Relaxed structures from a DFT study of the reaction Rh(CH2CHCH2)3* + O* → Rh(CH2CHCH2)2* + CH2CH(CH2)O* on Rh(211) precovered with 7.9 O per nm²

They can include metastable forms and reference structures, such as a clean host or a free molecule. Learned potentials proposed many of the starting structures, and made any amorphous part.

A slab (O14Rh120), relaxed in rev-vdW-DF2 with the first 60 atoms held:
134
Lattice="13.4753 0 0 -2.6951 13.2031 0 0 0 25" pbc="T T F"
Rh 6.738 0 6
Rh -0.27 1.32 6
Rh 6.199 2.641 6
Rh -0.808 3.961 6
Rh 5.66 5.281 6
Rh -1.347 6.601 6
Rh 5.121 7.922 6
Rh -1.887 9.242 6
Rh 4.582 10.562 6
Rh -2.426 11.883 6
Rh 2.156 0.44 6.778
Rh 8.624 1.76 6.778
Rh 1.617 3.081 6.778
Rh 8.085 4.401 6.778
Rh 1.078 5.721 6.778
Rh 7.546 7.042 6.778
Rh 0.539 8.362 6.778
Rh 7.007 9.682 6.778
Rh 0 11.002 6.778
Rh 6.468 12.323 6.778
Rh 11.05 0.88 7.556
Rh 4.043 2.2 7.556
Rh 10.511 3.521 7.556
Rh 3.504 4.841 7.556
Rh 9.972 6.161 7.556
Rh 2.965 7.482 7.556
Rh 9.433 8.802 7.556
Rh 2.426 10.122 7.556
Rh 8.894 11.443 7.556
Rh 1.887 12.763 7.556
Rh 0 0 8.334
Rh 6.468 1.32 8.334
Rh -0.539 2.641 8.334
Rh 5.929 3.961 8.334
Rh -1.078 5.281 8.334
Rh 5.39 6.601 8.334
Rh -1.617 7.922 8.334
Rh 4.851 9.242 8.334
Rh -2.156 10.562 8.334
Rh 4.312 11.883 8.334
Rh 8.894 0.44 9.112
Rh 1.887 1.76 9.112
Rh 8.355 3.081 9.112
Rh 1.347 4.401 9.112
Rh 7.816 5.721 9.112
Rh 0.808 7.042 9.112
Rh 7.277 8.362 9.112
Rh 0.27 9.682 9.112
Rh 6.738 11.002 9.112
Rh -0.269 12.323 9.112
Rh 4.312 0.88 9.89
Rh 10.78 2.2 9.89
Rh 3.773 3.521 9.89
Rh 10.241 4.841 9.89
Rh 3.234 6.161 9.89
Rh 9.702 7.482 9.89
Rh 2.695 8.802 9.89
Rh 9.163 10.122 9.89
Rh 2.156 11.443 9.89
Rh 8.624 12.763 9.89
Rh -0.265 1.322 10.648
Rh 6.182 2.639 10.624
Rh 12.663 3.958 10.639
Rh -1.347 6.598 10.623
Rh 11.582 9.242 10.628
Rh 6.726 0.002 10.67
Rh 5.65 5.271 10.671
Rh 5.107 7.915 10.655
Rh 4.565 10.555 10.661
Rh 11.032 11.878 10.65
Rh 2.144 0.447 11.402
Rh 8.608 1.757 11.409
Rh 1.611 3.07 11.402
Rh 8.076 4.404 11.43
Rh 1.062 5.714 11.401
Rh 7.524 7.04 11.415
Rh 0.526 8.36 11.389
Rh 6.997 9.679 11.433
Rh -0.021 11.002 11.401
Rh 6.455 12.312 11.389
Rh 11.064 0.88 12.21
Rh 3.991 2.192 12.229
Rh 10.496 3.511 12.183
Rh 3.49 4.82 12.179
Rh 9.977 6.166 12.159
Rh 2.972 7.471 12.189
Rh 9.412 8.798 12.176
Rh 2.422 10.136 12.19
Rh 8.861 11.443 12.207
Rh 1.863 12.775 12.176
Rh 6.421 1.322 13.034
Rh 12.9 2.664 12.999
Rh 5.898 3.944 13.049
Rh 12.374 5.326 12.99
Rh 5.343 6.565 13.01
Rh 11.851 7.915 12.986
Rh 4.81 9.225 13.027
Rh 11.315 10.505 12.996
Rh 4.241 11.9 13.024
Rh 10.761 13.161 13.004
Rh 8.898 0.435 13.701
Rh 1.304 4.456 13.731
Rh 0.795 7.043 13.699
Rh 0.255 9.672 13.7
Rh -0.288 12.257 13.729
Rh 8.362 3.069 13.792
Rh 7.839 5.709 13.833
Rh 6.677 11.026 14.022
Rh 1.875 1.76 14.116
Rh 7.283 8.352 14.149
Rh 2.589 8.779 14.428
O 6.532 2.697 14.485
Rh 10.359 4.844 14.499
Rh 3.143 6.241 14.528
Rh 9.878 7.515 14.522
Rh 9.324 10.15 14.527
Rh 2.098 11.332 14.531
Rh 4.341 0.798 14.593
Rh 10.827 2.195 14.635
Rh 3.768 3.603 14.598
O 1.02 0.035 14.679
O 0.411 3.008 14.672
O 6.352 6.669 14.682
O 5.732 9.413 14.732
O 5.252 12.254 14.687
Rh 8.716 12.809 14.661
O 9.499 3.296 15.446
O 9.107 5.969 15.453
O 8.037 11.28 15.539
O 12.025 1.121 15.566
O 3.199 2.025 15.617
O 8.696 8.64 15.593
O 3.771 5.089 15.819
O 2.224 12.636 15.823
